Calculated properties

SiGe [R3m], neutral Ge vacancy (next to 1 Ge and 3 Si), 32-atom cell; PBE (remark: doubtful); net magnetic moment of the simulation cell (spin only) 0.400 Bohr magnetons; highest spin moment of any atom 0.025 Bohr magnetons
SiGe₅N₈ [Pm], Al-for-Ge substitution (Al_{Ge}) (site 5 of 5), 1 out of 10; LDA (remark: doubtful: the moment doesn't fit the electron count, so bands are partly filled on this k-mesh); net magnetic moment of the simulation cell (spin only) 0.586 Bohr magnetons; highest spin moment of any atom 0.234 Bohr magnetons
Y2Sc4In2CN7 [Fdd2], far pair; r2SCAN (remark: doubtful: the moment doesn't fit the electron count, so bands are partly filled on this k-mesh); net magnetic moment of the simulation cell (spin only) 1.26 Bohr magnetons; highest spin moment of any atom 0.230 Bohr magnetons
SnGeO₄ [P3̄m1], neutral Sn vacancy (V_{Sn}), simulation box of 24 atoms; rVV10; net magnetic moment of the simulation cell (spin only) 4 Bohr magnetons; highest spin moment of any atom 0.545 Bohr magnetons
Al₃GaP₃As [Pmm2], neutral Ga vacancy (V_{Ga}), simulation box of 32 atoms; PBEsol+D3(BJ) (remark: doubtful); net magnetic moment of the simulation cell (spin only) 0.182 Bohr magnetons; highest spin moment of any atom 0.017 Bohr magnetons
trigonal Cs₃Sb₂Br₉, Sn-for-Sb substitution (Sn_{Sb}), 1 out of 4; r2SCAN (remark: doubtful); net magnetic moment of the simulation cell (spin only) 0.996 Bohr magnetons; highest spin moment of any atom 0.198 Bohr magnetons
Mn₂FeCuO₆ [R3], neutral O vacancy (V_{O}) (3-fold site), simulation box of 40 atoms; WC; net magnetic moment of the simulation cell (spin only) 6 Bohr magnetons; highest spin moment of any atom 3.675 Bohr magnetons
CdY₂P₂Br₂ [R3m], Se-for-Br substitution (Se_{Br}) (3-fold site), doped with 12.5% selenium; PBEsol (remark: doubtful: the moment doesn't fit the electron count, so bands are partly filled on this k-mesh); net magnetic moment of the simulation cell (spin only) 0.744 Bohr magnetons; highest spin moment of any atom 0.170 Bohr magnetons
Y₂EuSe₄ [I4̄2d], Cd-for-Y substitution (Cd_{Y}), 1 out of 8; PBE; net magnetic moment of the simulation cell (spin only) 27 Bohr magnetons; highest spin moment of any atom 6.653 Bohr magnetons
Li2BaMgP2O8 [P-3], Si substituting for P, 1 in 6; revPBE; net magnetic moment of the simulation cell (spin only) 1 Bohr magnetons; highest spin moment of any atom 0.413 Bohr magnetons
β-Ge₃N₄ [P6₃/m], neutral N vacancy (V_{N}) (site 2 of 2), simulation box of 28 atoms; PBE0 (remark: doubtful); net magnetic moment of the simulation cell (spin only) 0.250 Bohr magnetons; highest spin moment of any atom 0.036 Bohr magnetons
tetragonal PbO, Ga-for-Pb substitution (Ga_{Pb}), 1 out of 16; LDA; net magnetic moment of the simulation cell (spin only) 1 Bohr magnetons; highest spin moment of any atom 0.173 Bohr magnetons
BiTeCl [P6₃mc], Sb-for-Te substitution (Sb_{Te}), +4.5% biaxial strain in the (0001) plane (indexed on the ordered cell), 25% Sb doping; PBE+D4 (remark: doubtful); net magnetic moment of the simulation cell (spin only) 0.225 Bohr magnetons; highest spin moment of any atom 0.055 Bohr magnetons
TiNbO4 [I-4m2], neutral Ti vacancy, 30-atom cell; PBE; net magnetic moment of the simulation cell (spin only) 0.001 Bohr magnetons; highest spin moment of any atom 0.000 Bohr magnetons
Al₂Ga₃N₅ [I4̄m2], Pb-for-Ga substitution (Pb_{Ga}) (site 2 of 2), 1 out of 15; LDA (remark: doubtful: the moment doesn't fit the electron count, so bands are partly filled on this k-mesh); net magnetic moment of the simulation cell (spin only) 0.787 Bohr magnetons; highest spin moment of any atom 0.237 Bohr magnetons
K₂Te [Immm], Sb-for-Te substitution (Sb_{Te}), biaxial ε∥ = +1% on (110), doping level 1/8; PBE; net magnetic moment of the simulation cell (spin only) 1 Bohr magnetons; highest spin moment of any atom 0.253 Bohr magnetons
LaOI [P4/nmm], neutral I vacancy (V_{I}), simulation box of 24 atoms; PBE+D3(BJ); net magnetic moment of the simulation cell (spin only) 0.998 Bohr magnetons; highest spin moment of any atom 0.053 Bohr magnetons
AlGaP₂ [R3m], neutral Ga vacancy (V_{Ga}), simulation box of 28 atoms; r2SCAN; net magnetic moment of the simulation cell (spin only) 3 Bohr magnetons; highest spin moment of any atom 0.277 Bohr magnetons
Mg2SiO4 [Fd-3m], neutral Mg vacancy, 56-atom cell; LDA; net magnetic moment of the simulation cell (spin only) 2 Bohr magnetons; highest spin moment of any atom 0.244 Bohr magnetons
NiO [R-3m], Au substituting for Ni, 1 in 14; PBE+U; net magnetic moment of the simulation cell (spin only) 1 Bohr magnetons; highest spin moment of any atom 1.605 Bohr magnetons
H₄CoO₂Cl₂ [C2/m], Te-for-Cl substitution (Te_{Cl}), doped with 12.5% tellurium; r2SCAN (remark: doubtful); net magnetic moment of the simulation cell (spin only) 11 Bohr magnetons
Cd₃SSe₂ [Cm], P-for-S substitution (P_{S}) (site 1 of 2), 1 out of 6; r2SCAN (remark: doubtful: the moment doesn't fit the electron count, so bands are partly filled on this k-mesh); net magnetic moment of the simulation cell (spin only) 0.849 Bohr magnetons; highest spin moment of any atom 0.201 Bohr magnetons
GeSi₃O₈ [Immm], Ag-for-Si substitution (Ag_{Si}) (site 2 of 2), 1 out of 9; r2SCAN (remark: doubtful); net magnetic moment of the simulation cell (spin only) 0.500 Bohr magnetons; highest spin moment of any atom 0.215 Bohr magnetons
In2Ga3Sb5 [P1], neutral Ga vacancy (site 2 of 3), 30-atom cell; r2SCAN (remark: doubtful); net magnetic moment of the simulation cell (spin only) 1 Bohr magnetons; highest spin moment of any atom 0.114 Bohr magnetons